{"compound": "Y₅AuTe₄", "space_group": "I4/m, tetragonal", "system": "(310) facet", "method": "r2SCAN", "surface energy [J/m²]": 0.60}
{"compound": "Ho3ZrN4", "space_group": "Cmmm", "method": "r2SCAN", "formation energy [eV per atom]": -2.03}
{"compound": "NaYIrO4", "space_group": "Pnma", "system": "(102) surface", "method": "r2SCAN", "surface energy [J/m²]": 1.32}
{"compound": "Zn₃Mo₂O₉", "space_group": "P2₁/m, monoclinic", "method": "HSE06", "least vertical distance from the electrons' band to the next, near its edge, in HSE06, up to 5 eV [eV]": 0.08}
{"compound": "SrEr₂O₄", "space_group": "Pnma, orthorhombic", "method": "DD-r2SCANH", "remark": "4f levels left out", "computed band gap [eV]": 6.54}
{"compound": "Cu(NH₃)₂(C₂N₃)₂", "space_group": "P2₁/c, monoclinic", "method": "rev-vdW-DF2", "formation energy [eV per atom]": 0.07}
{"compound": "Zr₂Cd", "space_group": "I4/mmm, tetragonal", "method": "r2SCAN", "net magnetic moment [μB per atom]": 0.00}
{"compound": "MgAg₂Cd₂", "space_group": "C2/m, monoclinic", "system": "(112̄) facet", "method": "r2SCAN", "remark": "on (11−2), nearest to Mg", "barrier to splitting adsorbed CO2 in r2SCAN [eV]": 1.22, "barrier to splitting gaseous CO2 in r2SCAN [eV]": 0.651, "energy of CO2's fragments side by side in r2SCAN [eV]": 0.22, "transition-state energy for splitting CO2 in r2SCAN [eV]": 0.65}
{"compound": "V8O15", "space_group": "P-1", "method": "r2SCAN+U", "shear modulus [GPa]": 102, "Young's modulus [GPa]": 263}
{"compound": "AgZn₂AlSe₄", "space_group": "I4̄, tetragonal", "method": "r2SCAN+rVV10", "computed band gap [eV]": 1.56}
{"compound": "PbYCuS3", "space_group": "Pnma", "method": "r2SCAN", "bulk modulus [GPa]": 59}
{"compound": "CaGd₄O₇", "space_group": "P1̄, triclinic", "system": "interstitial O (Oᵢ)", "method": "r2SCAN", "volume that one added O atom takes up [Å³]": 0.7, "change of the cell's net moment with one O atom added [μB]": -1.98}
{"compound": "GaOF", "space_group": "Pnma, orthorhombic", "method": "the study of doping limits (r2SCAN, against HSE06's band edges)", "p-type doping limit above the valence-band top [eV]": 1.76, "n-type doping limit below the conduction-band bottom [eV]": 0.69}
{"compound": "Fe₄₈CuSn₁₅", "space_group": "Fmm2, orthorhombic", "method": "r2SCAN", "density [g/cm³]": 8.37, "energy above competing phases [meV/atom]": 71, "cohesive energy [eV/atom]": 4.25, "states at Fermi level [per eV per atom]": 0.45}
{"compound": "TaV", "space_group": "P6₃/mmc, hexagonal", "method": "r2SCAN", "volume [Å³ per atom]": 15.8}
{"compound": "B₄C", "space_group": "Cm, monoclinic", "method": "HSE06", "computed least direct gap [eV]": 4.14, "observed": "B4C (rhombohedral, R-3m): band gap = 2.1 eV (298 K, listed as direct)"}